{"compound": "HfMoN2", "space_group": "P-6m2", "system": "neutral Mo interstitial, 32-atom cell", "method": "r²SCAN", "density of electronic states g(E) within roughly 0.4 eV on either side of the Fermi level [states/eV per atom]": 0.421}
{"compound": "Ta5Rh(010)", "space_group": "Cmmm", "system": "slab thickness = 20.3 Å", "method": "r²SCAN", "mean nearest-neighbour (NN) spacing [Å]": 2.756, "film thickness t from the outermost nuclear positions [Å]": 18.14, "shortest interatomic distance [Å]": 2.668}
{"compound": "YSc6Se7S", "space_group": "Pmm2", "system": "two widely spaced dopants", "method": "DFT-LDA", "density of electronic states g(E) within roughly 0.4 eV on either side of the Fermi level [states/eV per atom]": 0.452}
{"compound": "Ag3Al", "space_group": "P-6m2", "system": "(11-20) surface, 7.2 Å film", "method": "AM05", "density of electronic states g(E) within roughly 0.2 eV on either side of the Fermi level [states/eV per atom]": 0.280}
{"compound": "Ga3BN2P2(11-20)", "space_group": "P3m1", "system": "slab thickness = 8.3 Å", "method": "GGA-PBEsol", "EA [eV]": 4.31}
{"compound": "MgLaIr2Ge2", "space_group": "P-3m1", "method": "GGA-PBEsol", "formation enthalpy [eV atom⁻¹]": -0.63}
{"compound": "W", "space_group": "Pm-3n", "system": "(110) surface, 15.1 Å film", "method": "GGA-PBEsol", "surface energy σ [J m-2]": 3.92, "experimental value": "W (Im-3m): mean surface energy = 2.9 J/m²"}
{"compound": "Sn5Se5S", "space_group": "C2/m", "system": "(100) surface, 18.3 Å film", "method": "HSE12s", "remark": "doubtful: it includes the strain energy of another functional's geometry", "surface energy σ [J m-2]": 0.41}
{"compound": "Cs2KRbMg2Cd2Sb4", "space_group": "Fmm2", "method": "HSE", "computed band-gap energy [eV]": 0.83}
{"compound": "Ta3IrRh2", "space_group": "P4/mmm", "method": "PET-MAD-S 1.6 (machine-learned potential)", "isotropic shear modulus μ (Hill approximation) [GPa]": 67.99, "E_VRH [GPa]": 184.9, "elastic constant C11 [GPa]": 368.7, "elastic constant C12 [GPa]": 140.2, "elastic constant C13 [GPa]": 148.9, "elastic constant C33 [GPa]": 364.6}
{"compound": "Ti4CrN5", "space_group": "R-3m", "system": "O-for-N substitution (ON) (site 3 of 3), 20% O-doped", "method": "HSE", "density of electronic states g(E) within roughly 0.4 eV on either side of the Fermi level [states/eV per atom]": 0.262, "spin polarization P close to the Fermi level [%]": 0.25, "total spin moment m_s of the cell [μ_B]": 3.088, "maximum spin magnetic moment on a single atom [μ_B]": 2.590}
{"compound": "ordered In0.75Al0.25Sb", "space_group": "Cm", "system": "Ge-for-Sb substitution (GeSb) (site 6 of 8), sublattice concentration 1/16", "method": "HSE", "computed widest DOS gap near the Fermi level E_F [eV]": 0.591, "computed ε(lowest unoccupied) − ε(highest occupied) [eV]": 0.000}
{"compound": "Cu2AgSn3Sb3", "space_group": "R3", "method": "r2SCAN+rVV10", "formation enthalpy [eV atom⁻¹]": 0.12}
{"compound": "Ca3RhIn3Ge2", "system": "(10-10) film, about 13 Å thick (on the ordered crystal's own axes)", "method": "GGA-PBEsol", "lattice parameter a [Å]": 4.321, "b-axis length [Å]": 7.308, "mean nearest-neighbour (NN) spacing [Å]": 2.855, "vertical distance between the top and bottom atoms [Å]": 11.41}
{"compound": "Pt4GaSn", "space_group": "P4/mmm", "method": "GGA-PBEsol", "computed band-gap energy [eV]": 0.00}
{"compound": "C3N2H4I", "space_group": "C2/m", "system": "sheet, number of layers: 1", "method": "r2SCAN+D4", "EA [eV]": 2.93}
{"compound": "ScHI2", "space_group": "Cmcm", "method": "DFT-LDA", "hole conductivity effective mass (directional harmonic mean) [m_0]": 1.043}
{"compound": "BaSrPtZn(11-20)", "space_group": "R3m", "system": "slab thickness = 4.4 Å", "method": "HSE", "density of electronic states g(E) within roughly 0.2 eV on either side of the Fermi level [states/eV per atom]": 0.327}
{"compound": "Ru5Si3", "space_group": "Pbam", "method": "LAK", "density of electronic states g(E) within roughly 0.4 eV on either side of the Fermi level [states/eV per atom]": 0.701}
{"compound": "Sr5Ir3O12", "space_group": "P-62m", "system": "Pt-for-Ir substitution (PtIr), sublattice concentration 1/6", "method": "HSE", "substitutional energy [eV]": 0.22}
{"compound": "ordered Hf1.5Ti0.5CN", "space_group": "P4/mmm", "system": "neutral C vacancy (VC) (next to 6 Hf), 32-atom supercell, referenced to the pure elements", "method": "WC", "remark": "doubtful: it includes the strain energy of another functional's geometry", "ΔE_f [eV]": 1.97}
{"compound": "Ti2Te", "space_group": "I4/mmm", "system": "Hf-for-Ti substitution (HfTi), sublattice concentration 1/18", "method": "HSE", "density of electronic states g(E) within roughly 0.4 eV on either side of the Fermi level [states/eV per atom]": 0.544}
{"compound": "CaF2", "space_group": "Pnma", "system": "Ce substituting for Ca, 1 in 8", "method": "GGA-PBEsol", "total spin moment m_s of the cell [μ_B]": 1.941, "maximum spin magnetic moment on a single atom [μ_B]": 1.359}
{"compound": "Cs2GeBr6", "space_group": "Fm-3m", "system": "(111) surface, 12.3 Å film", "method": "GGA-PBEsol", "surface energy σ [J m-2]": 0.07}